Sr3Pd3AlH12 (R-3m) by DFT-r2SCAN → shear modulus G 31 GPa, Young's modulus 81 GPa
PtNiFe (Imm2, orthorhombic) by DFT-r2SCAN → shear modulus G 78 GPa, Young's modulus 209 GPa